DFT results

Compound  Space group  System  Theory  Calculated band gap [eV]  observed
ThFe$_2$Ge$_2$(101) surface  I4/mmm, tetragonal  11.3 Å film  HSE  0.00  -
TaW$_2$S$_3$Se$_3$  Cm, monoclinic  two-dimensional crystal, 3 layers  r2SCAN+D3(BJ)  0.00  -
MgZn2Se2Te  Cm  (010) surface, 8.3 Å film  GLLB-SC  3.75  -
Nb$_2$Pt(101) surface  I4/mcm, tetragonal  10.0 Å film  HISS  0.00  bulk Nb2Pt (P42/mnm): band gap = 0 eV (a metal, no gap)
Ti$_4$Co$_3$  P6$_3$/m, hexagonal  -  GGA-PBEsol  0.00  -
Ta$_3$Al(010) surface  Cmcm, orthorhombic  9.5 Å film  HSE  0.00  bulk Ta3Al (phase not stated): band gap = 0 eV (metallic, no gap)
CaMgSb2  -  (100) film, about 9 Å thick ({100} on the underlying tetragonal axes), with Cd for the outermost Mg  HSE  0.38  -
La$_2$BiSn$_3$O$_6$Br$_3$  Cm, monoclinic  -  HSE  2.89  -